Q: What does HSE give for a Si vacancy adjacent to a Ti dopant on a Si site (V_Si–Ti_Si) in 4H-carborundum (P63mc, #186) (4H polytype, charge -2, spin 1, on the hexagonal site of Si and the quasi-cubic site of Si, about Cs symmetry, nucleus: Si with 4 C at 1.84 to 1.90 Å, 3.7 Å from the atom with the most spin, mean of 2 alike)?
A: The Voronoi atomic spin population ρ is 0.008 electrons, the s-projected spin magnetization within the atom's PAW sphere is -0.003 electrons, the p-orbital spin population in the atom's PAW sphere is -0.004 electrons and the d-projected spin magnetization within the atom's PAW sphere is 0.009 electrons.

Q: What does DD-PBE0 on HSE06 geometries give for Pt on Si's site next to interstitial H in diamond cubic Si (Fd-3m) (charge 0, spin 1/2, about Cs symmetry, nucleus: Si with 4 Si at 2.35 to 2.36 Å, 3.95 Å from the atom with the most spin, mean of 2 alike)?
A: The Voronoi atomic spin population ρ is 0.021 electrons.

Task: estimate the PBEsol on HSE06 geometries result for interstitial Ti (Ti_i) in baddeleyite-type hafnium(IV) oxide (charge +1, spin 1/2, about Ci symmetry, nucleus: Hf with 7 O at 2.05 to 2.24 Å, 2.96 Å from the atom with the most spin, mean of 2 alike).
Answer: Voronoi atomic spin population ρ 0.057 electrons